Formula  Space group  Functional  Result
SrGaP  Pnma  HSE06  calculated band gap 0.0 eV
Cs2SiSeS2  C2/m  r²SCAN+rVV10  average Bader volume per Cs atom 39.1 Å³; average Bader volume per Si atom 6.8 Å³; average Bader volume per Se atom 43.7 Å³; average Bader volume per S atom 36.3 Å³
Bi2SnCa2  P6_3/mmc  r²SCAN+rVV10  unscreened free-carrier plasma energy ħω_p 2.86 eV; lowest unscreened intraband plasma energy over electric-field directions 2.49 eV; position of the lowest plasmon resonance 11.92 eV; LSPR quality factor −ε′/ε″ (λ = 633 nm) 0.23; solar absorptance of an opaque sample 46 %; visible light transmittance of a 10 nm film 33 %
C12H24Br2CaN6O7  C2  HSE06  calculated Eg^dir 5.86 eV; calculated Eg (with SOC) 5.65 eV
GdRbTe4  P4/nbm  r²SCAN+rVV10  electron effective mass for density of states calculations 2.4 m_0; electron effective density of states (Nc) at 300 K 9.4e+19 per cm³; energy distance to the next-lowest conduction band with the same spin orientation 0.00 eV; hole effective mass 0.47 m_0; density-of-states mass md* for holes 1.0 m_0; effective density of states in the valence band at 300 K 2.5e+19 per cm³
Al2O3  C2/m  GW (G0W0 from r²SCAN)  VBM quasiparticle weight Z 0.81; QP weight at the CBM 0.86
LiCaPaS4  Imma  r²SCAN+rVV10 shifted to the HSE06 gap  refractive index na at 589 nm 2.23; refractive index at 589 nm for light polarized along b 2.43; refractive index for 589 nm light polarised parallel to the c-axis 2.44
Sr2CuSi3  Fmmm  r2SCAN  EFG Vzz (Cu) 6.16 ×10²¹ V/m²; Cu-site field-gradient asymmetry parameter 0.02; unsigned quadrupole coupling constant (QCC) of Cu 32.8 MHz; highest NQR transition frequency for Cu 16.4 MHz
V2MoPt  P4/mmm  r2SCAN  mean Bader charge on vanadium atoms 1.00 e; mean Bader charge on molybdenum atoms -0.27 e; mean Bader charge on platinum atoms -1.74 e
VRbSe2  Fddd  r²SCAN+rVV10  effective mass of electrons along the crystallographic b axis 3.5 m_0; conduction-band effective mass along a 8.7 m_0; electron effective mass along [001] 41 m_0
CsGdP4O12  P21/c  r2SCAN  effective density of states in the valence band at 300 K 1.2e+21 per cm³; separation of the two highest valence bands in the VBM spin channel 0.00 eV; absolute VBM↑–VBM↓ separation 0.03 eV
Ga2MgS4  C2/c  r2SCAN  4s orbital population per Ga atom (occupied states) 0.9; occupied Ga 4s band center relative to the valence band maximum -7.59 eV; 4p orbital population per Ga atom (occupied states) 1.6; 3p orbital population per S atom (occupied states) 4.8; occupied S 3p band center relative to the valence band maximum -2.33 eV
FrH  Pm-3m  r²SCAN+rVV10  nearest-neighbour Fr–H distance 3.36 Å
CrPbF5  C2/c  r²SCAN+U  electron effective mass along [001] 0.77 m_0
Sr3In4Al2  C2/m  r2SCAN  nearest-neighbour In–Al distance 2.76 Å; nearest-neighbour Sr–In distance 3.38 Å
KVH2Cl8  P-1  r²SCAN+rVV10 shifted to the HSE06 gap  n (λ = 589 nm, E at 52° to a) 2.53; n at 589 nm along the indicatrix axis 30° from the crystallographic c axis 2.55; n (λ = 589 nm, E at 35° to b) 3.39